Simulation summary

## thulium vanadate (space group I4_1/a), (001) facet, film thickness 5.5 Å
PBEsol results
electron affinity: 6.9 eV

## TlBa2KI6 (space group R3)
HSE06 results
computed widest gap near the Fermi level: 4.753 eV
computed gap between filled and empty levels: 4.753 eV

## zincblende tin carbide (space group F-43m)
LDA results
remark: doubtful: it includes the strain energy of another functional's geometry
energy of mixing from Sn and C in the Fd-3m structure: 816.6 meV/atom

## Zn2MgO3 (space group C222_1), (110) facet, film thickness 8.6 Å
LDA results
remark: doubtful: it includes the strain energy of another functional's geometry
surface energy: 2.1 J/m2

## Li2O, (311) film, about 14 Å thick, with Cu for the outermost Li
PBEsol results
ionization energy: 3.3 eV

## Pd3MgCa2Sb4 (space group P-4m2), Sc_Ca defect, substituted fraction x = 1/8
PBEsol results
density of states within about 0.4 eV of the Fermi level: 0.341 states/eV per atom

## AlZnAu2Mg (space group P3m1), (11-20) facet, film thickness 8.9 Å
r2SCAN results
mean distance to the nearest neighbour: 2.563 Å
distance between the film's outermost nuclei: 6.914 Å
shortest distance between two atoms: 2.502 Å

## NbTi4HfN6 (space group P3m1), Bi_Ti defect (site 1 of 4), substituted fraction x = 1/16
HSE06 results
density of states within about 0.4 eV of the Fermi level: 0.320 states/eV per atom

## C40 tungsten disilicide, Cu_Si defect, substituted fraction x = 1/18
r2SCAN results
lattice constant a: 4.623 Å
lattice constant c: 6.504 Å
mean distance from the doped site to its 10 nearest neighbours: 2.599 Å
change in volume per atom: 0.220 %

## Cd2PbSnBr4I4 (space group P-1)
LC-ωPBE results
remark: doubtful: it includes the strain energy of another functional's geometry
energy of mixing from PbCdBr2I2 and SnCdBr2I2 in the C2/m structure: 0.149 meV/atom

## ZnMgO2 (space group P4/nmm)
HISS results
computed band gap: 4.9 eV
lab value: Mg0.5Zn0.5O (alloy): band gap 4.5 eV (film, metastable solid solution)

## Ir2TaMg (space group P4/mmm)
r2SCAN results
density of states within about 0.2 eV of the Fermi level: 0.510 states/eV per atom
mean Fermi velocity: 6.175 10⁵ m/s

## Bi2NiCoZr2 (space group P-4m2)
HSE06 results
volume: 20 Å³/atom

## Hf5Te4 (space group I4/m), La_Hf defect (12-fold site), substituted fraction x = 1/15
r2SCAN results
lattice constant a: 10.87 Å
lattice constant c: 3.758 Å
mean distance from the doped site to its 12 nearest neighbours: 3.195 Å
change in volume per atom: 1.987 %

## InSe2 (space group C2/m)
r2SCAN+D3(BJ) results
volume: 26 Å³/atom

## Y2CaTe3, (010)-oriented slab, film thickness ~9 Å
r2SCAN results
density of states within about 0.2 eV of the Fermi level: 0.462 states/eV per atom

## Al6CuNi3Pt2 (space group Cm)
PBEsol results
density of states within about 0.4 eV of the Fermi level: 0.310 states/eV per atom

## Ga3Co4Ge (space group P4/mmm), (110) facet, film thickness 4.0 Å
HSE06 results
remark: doubtful: it includes the strain energy of another functional's geometry
surface energy: 0.7 J/m2

## Sr2NF (space group Fd-3m), (001) surface, 5.3 Å film
PBEsol results
surface energy: 0.5 J/m2

## MnFrCl3 (space group P6_3/mmc), Al_Mn defect, substituted fraction x = 1/6
r2SCAN results
lattice constant a: 7.430 Å
lattice constant c: 6.109 Å
mean distance from the doped site to its 6 nearest neighbours: 2.334 Å
change in volume per atom: -1.865 %

## Pd5Pt (space group C2/m), neutral N_i defect, 36-atom supercell, Pt-rich conditions
PBEsol results
formation energy: 1.4 eV

## Al2VTi (space group P4/mmm), Hf_Ti defect, substituted fraction x = 1/9
r2SCAN results
density of states within about 0.4 eV of the Fermi level: 0.690 states/eV per atom

## TaAu5 (space group P-62m), (10-10) surface, 12.8 Å film
r2SCAN results
mean distance to the nearest neighbour: 2.755 Å
distance between the film's outermost nuclei: 11.44 Å
shortest distance between two atoms: 2.708 Å

## hexagonal antiperovskite Ba3NaN, neutral B_i defect, 30-atom supercell
PBEsol results
density of states within about 0.4 eV of the Fermi level: 0.833 states/eV per atom

## V8O19Br (space group Cm)
HSE06 results
computed widest gap near the Fermi level: 1.329 eV
computed gap between filled and empty levels: 1.022 eV
largest spin moment on one atom: 0.699 μB

## Zr3HfS7Se (space group P3m1), neutral V_S defect (site 1 of 7), 36-atom supercell
rev-vdW-DF2 results
remark: doubtful: the moment doesn't fit the electron count, so bands are partly filled on this k-mesh
computed gap between filled and empty levels: 0.000 eV

## AuCoHf2 (space group P2_1/m), (010) facet, film thickness 8.3 Å
HISS results
work function: 4.0 eV

## LaGd3Cd12 (space group P-6m2)
MACE-MPA-0 (machine-learned potential) results
shear modulus (Hill average): 8.72 GPa
Young's modulus (Hill average): 24.52 GPa
highest zone-centre vibration of the computed cell: 128.8 cm⁻¹
energy of mixing from GdCd3 and LaCd3 in the P63/mmc structure: 4.396 meV/atom
Poisson's ratio (Hill average): 0.406

## Zn2MoTa2 (space group P4/mbm)
AM05 results
density of states within about 0.4 eV of the Fermi level: 0.647 states/eV per atom

## Tl2SeI4 (space group I4/mmm)
PBEsol results
lowest optical phonon at the zone centre (negative if imaginary): 21.02 cm⁻¹

## InHgCsCl6 (space group P312), (11-20) facet, film thickness 10.1 Å
PBEsol results
surface energy: 0.1 J/m2

## Au11PtSr (space group P-1), neutral H_i defect, 26-atom simulation cell, with respect to the elemental phases
HSE06 results
remark: doubtful: it includes the strain energy of another functional's geometry
formation energy: 0.4 eV